crystal  symmetry  case  method  result
orthorhombic Mg₂PN₃  Cmc2₁  -  diffusion Monte Carlo on cohesion (with LDA's fixed nodes)  E_coh (DMC) 4.60 eV atom⁻¹
tetragonal Fe₃LaBa₂O₉  P4/mmm  -  r²SCAN  V/N 12 Å³/atom
tetragonal ZnCd₄S₅  I4̄  -  r2SCAN+rVV10  net spin moment 0.0 μB per atom
monoclinic PbB₂Se₄  P2₁/c  -  derived from the Wannier-Mott model (on r2SCAN's masses and permittivity) and from G0W0@r2SCAN  lowest singlet exciton binding energy as a fraction of the minimum direct G0W0 band gap 2.5 %
tetragonal GaZn₂Ti₅  I4/mmm  -  PBEsol+DMFT at 600 K with a fixed double counting, paramagnetic  band gap of the paramagnetic state from DMFT 0.0 eV; mass renormalisation factor within DMFT 1.32; DMFT Sommerfeld coefficient C_el/T per formula unit 26.2 mJ/(mol K²); largest DMFT instantaneous on-site magnetic moment (z component) 1.72 μ_B; DMFT long-time local moment along one axis in the paramagnetic state, maximum over sites 0.32 μ_B
orthorhombic NbTi₂C₃  Pnma  -  r²SCAN  net spin moment 0.0 μB per atom
cubic NiMg₃O₄  Pm3̄m  -  r2SCAN+U+rVV10  mass density 4.41 g cm⁻³; decomposition energy ΔE_d (compound minus competing phases) -5 meV atom⁻¹
orthorhombic CoFeB  Fmmm  (113) surface plane  r²SCAN  workfunction 4.7 eV